First-principles data

- Nb4Ru5Pt (space group C2/m): LDA (VWN) theoretical band-gap energy 0.00 eV
- CdSn₅Te₆ (space group C2/m), under uniaxial strain of +2% in the [010] direction: DFT (PBEsol) strain energy per atom 1.667 meV/atom, uniaxial tensile stress (negative in compression) 0.923 GPa
- Ca₂GeS₄ (space group P2₁/m), under uniaxial strain of +2.4% in the [001] direction: HSE06 hybrid DFT theoretical band-gap energy 3.28 eV
- CH7F5N6O2S (space group P-1): r2SCAN+D3(BJ) lattice parameter along the a axis 6.855 Å, unit-cell parameter b 7.708 Å, lattice parameter c 8.367 Å, theoretical density 2.091 g/cm^3, average nearest-neighbor distance ⟨d_NN⟩ 1.233 Å, min. O–1NN distance 1.244 Å
- Pd3Pt2Ni3 (space group R3m): PBEsol+DMFT largest local d moment surviving at long times in the paramagnet 0.605 μB, largest instantaneous d-shell moment m_inst 1.066 μB, quasiparticle mass enhancement factor m*/m_b 2.033
- RbCdCO3H (space group P-6m2): SevenNet-0+D3(BJ) (machine-learned potential) frequency of the lowest Γ-point optical mode (negative values denote imaginary frequencies) -183.9 cm⁻¹
- Ru6Al4SiGe (space group C2/m), +1% uniaxial strain along [100]: TPSS theoretical band-gap energy 0.00 eV
- CdMgRb₂F₆ (space group Fm3̄m): DFT (PBEsol) E_f -2.86 eV per atom